the reaction CO* → C* + O* on Rh(111) precovered with 4.0 CHC per nm², 1.01 nm² cell; harmonic transition-state theory on r²SCAN+rVV10//rev-vdW-DF2 (remark: the same calculation in rev-vdW-DF2 missed its lab check on clean surfaces' barriers; the surface itself rearranges; the layer rearranges into a lower form than its reference; the barrier may be too high, as the path starts above the reactants' lowest state; the layer rearranges into a higher form than its reference, and a lower one may exist; the slab's lower magnetic state isn't used); log₁₀(k_−1/s⁻¹), reverse step, per site with θ = 1 for each reacting adsorbate, T = 300 °C -4.1
elementary step C2H2* → CHC* + H* on O-covered Mo(110) with 10.7 preadsorbed O atoms per nm², 1.12 nm² cell; harmonic transition-state theory on optB88-vdW//rev-vdW-DF2 (remark: the same calculation in rev-vdW-DF2 missed its lab check on clean surfaces' barriers; the layer rearranges into a lower form than its reference; the layer has a lower arrangement that the search missed; the layer rearranges into a higher form than its reference, and a lower one may exist); log₁₀(k_−1/s⁻¹), reverse step, per site with θ = 1 for each reacting adsorbate, T = 300 °C 4.9
SiH3CH3(ads) → CH3(ads) + SiH3(ads) on Si-terminated t-MoSi2(112); harmonic transition-state theory on RPBE//rev-vdW-DF2 (remark: the surface itself rearranges); log₁₀(k_−1/s⁻¹), reverse step, per site with θ = 1 for each reacting adsorbate, T = 300 °C -10.5; log10 of the reaction probability per incident gas molecule at 300 °C -17.8
reaction NbCp(CO)4* → Nb(CO)4* + (Cp)* on Si-terminated NbSi2(10-12); harmonic transition-state theory on optB88-vdW//rev-vdW-DF2 (remark: the same calculation in rev-vdW-DF2 missed its lab check on barriers; the surface itself rearranges; the barrier may be far too high, as the path may not begin at the reactant's lowest pose); log₁₀(k_−1/s⁻¹), reverse step, per site with θ = 1 for each reacting adsorbate, T = 300 °C -2.0
SiClF3* decomposition to SiF3* + Cl* on the Si termination of C49-TiSi2(021) in the a < c < b cell setting; harmonic transition-state theory on RPBE//rev-vdW-DF2 (remark: the saddle is mainly another motion than the bond's breaking); log₁₀(k_−1/s⁻¹), reverse step, per site with θ = 1 for each reacting adsorbate, T = 300 °C 0.5; log10 of the reaction probability per incident gas molecule at 300 °C -11.6
Ta(CH2)* ⟶ Ta* + CH2* dissociation on the Si-terminated (10-12) facet of TaSi2; harmonic transition-state theory on rev-vdW-DF2 (remark: this method missed its lab check on barriers; the surface itself rearranges; the barrier may be too low, as DFT didn't follow the whole path); log₁₀(k_−1/s⁻¹), reverse step, per site with θ = 1 for each reacting adsorbate, T = 300 °C 6.8
Ta(NH2)Cl4* → Ta(NH2)Cl3* + Cl* on the N-terminated ε-TaN(10-11) surface; harmonic transition-state theory on optB88-vdW//rev-vdW-DF2 (remark: the same calculation in rev-vdW-DF2 missed its lab check on barriers); log₁₀(k_−1/s⁻¹), reverse step, per site with θ = 1 for each reacting adsorbate, T = 300 °C -0.7
the reaction Cu(cyclo[CH2CH2CHCHCH2CHCHCH])* → Cu* + cyclo[CH2CH2CHCHCH2CHCHCH]* on Al-terminated θ-CuAl2(001); harmonic transition-state theory on RPBE//rev-vdW-DF2 (remark: the surface itself rearranges; the saddle has no imaginary mode on a rigid slab); log₁₀(k_−1/s⁻¹), reverse step, per site with θ = 1 for each reacting adsorbate, T = 300 °C 10.3
SiCl3CH3* → CH3* + SiCl3* on the Si-terminated ZrSi2(021) surface (c < a < b); harmonic transition-state theory on RPBE//rev-vdW-DF2; log₁₀(k_−1/s⁻¹), reverse step, per site with θ = 1 for each reacting adsorbate, T = 300 °C -11.1; log10 of the reaction probability per incident gas molecule at 300 °C -25.1
the reaction Al(CH3)3Cl* → Al(CH3)3* + Cl* on W(110); harmonic transition-state theory on r²SCAN+rVV10//rev-vdW-DF2 (remark: the same calculation in rev-vdW-DF2 missed its lab check on barriers; the barrier may be far too high, as the path may not begin at the reactant's lowest pose; further bonds break past the saddle); log₁₀(k_−1/s⁻¹), reverse step, per site with θ = 1 for each reacting adsorbate, T = 300 °C 0.1
reaction cyclo[C(C)CCHC(CC)CHCH]* → CCHC(CC)CHCHCC* on Ru(0001) precovered with 9.8 O per nm², 1.02 nm² cell; harmonic transition-state theory on rev-vdW-DF2 (remark: this method missed its lab check on clean surfaces' barriers; the layer rearranges into a higher form than its reference, and a lower one may exist; an adsorbed state may be short-lived); log10(k_rev/s⁻¹) at 300 °C 6.3
decomposition CH2CH* → CH2C* + H* over Si-terminated PtSi(011), indexed with b < a < c; harmonic transition-state theory on RPBE//rev-vdW-DF2 (remark: the surface itself rearranges); log₁₀(k_−1/s⁻¹), reverse step, per site with θ = 1 for each reacting adsorbate, T = 300 °C 3.1